DFT results

Task: estimate the SevenNet-0 (machine-learned potential) result for Ti6Ru4CuRh in I4/mmm.
Answer: shear modulus (Hill average) 36.73 GPa, Young's modulus (Hill average) 103.1 GPa, highest zone-centre vibration of the computed cell 240.5 cm⁻¹, energy of mixing from Ti3Ru2Cu and Ti3Ru2Rh in the P4/mmm structure 3.111 meV/atom, Poisson's ratio (Hill average) 0.403 and longitudinal speed of sound in a polycrystal 5.307 km/s

Q: What does PBEsol+D3(BJ) give for the (100) tetragonal CuIn₂AsTe₂ surface in I-4m2 (6.5 Å thick film) (remark: doubtful: it includes the strain energy of another functional's geometry)?
A: The surface energy is 0.79 J/m2.

Q: What does mBEEF give for Au substituting for Ru in RuSn2 in I4/mcm (1 in 8) (remark: doubtful: it includes the strain energy of another functional's geometry)?
A: The substitution energy is -0.12 eV.

Task: estimate the r2SCAN meta-GGA result for the (010) surface of MgZrNi2 in Amm2 (5.0 Å film).
Answer: work function 3.87 eV

Q: What does DFT (PBEsol) give for Au(Zn)× in orthorhombic gold zinc germanide (Au₄ZnGe) in Fddd (periodic cell with 36 atoms)?
A: The mean outward shift of the defect site's first shell of neighbours is 0.097 Å and the largest shift of a host atom is 0.312 Å.

Task: estimate the SOGGA11 result for Cl substituting for S in CdHg3STe3 in Amm2 (1 in 4).
Answer: substitution energy -0.75 eV

Task: estimate the HSE06 hybrid DFT result for P(B) in tetragonal scandium rhodium aluminum boride (Sc₂Rh₅AlB₂) in P4/mbm (substituted fraction x = 1/8).
Answer: computed gap between filled and empty levels 0.000 eV

Q: What does mBEEF give for Po substituting for Te in a sheet of Ti2TeSe6 (1 in 5)?
A: The ionization potential is 5.82 eV.

Q: What does DFT (PBEsol) give for a (110) film of intermetallic LaNi₃Zn₂ (~12 Å thick, indexed on the ordered crystal's axes, outermost Ni replaced by Co)?
A: The computed band gap is 0.00 eV.

Q: What does r2SCAN meta-GGA give for Cd(In) (11-fold site) in trigonal intermetallic Cu₂In₃ in P-3m1 (substituted fraction x = 1/18)?
A: The density of states within about 0.4 eV of the Fermi level is 0.328 states/eV per atom.

Task: estimate the DFT (PBEsol) result for Co(Ni) in tetragonal titanium nickel boride (Ti₂NiB₂) in P4/mbm (substituted fraction x = 1/8).
Answer: density of states within about 0.4 eV of the Fermi level 0.606 states/eV per atom

Task: estimate the HSE06 hybrid DFT result for orthorhombic intermetallic PtZnAg₇ in Imm2.
Answer: formation energy -0.06 eV/atom

Task: estimate the DFT (PBEsol) result for tetragonal intermetallic TaNbPd in P4/nmm.
Answer: lowest optical phonon at the zone centre (negative if imaginary) 78.49 cm⁻¹

Q: What does r2SCAN meta-GGA give for a (110) film of intermetallic Zr₃Ti₂Zn (approximately 9 Å thick, with V on the outermost Ti sites)?
A: The density of states within about 0.2 eV of the Fermi level is 1.156 states/eV per atom.

Task: estimate the rVV10 result for orthorhombic Ga₄Se₃S in Pmc2₁.
Answer: formation energy -0.60 eV/atom

Task: estimate the r2SCAN+SOC result for V(La)× in tetragonal lanthanum manganese ruthenium phosphide (LaMnRuP₂) in I-4m2 (supercell size: 25 atoms, reference: pure elements) (remark: doubtful: it includes the strain energy of another functional's geometry).
Answer: formation energy 4.10 eV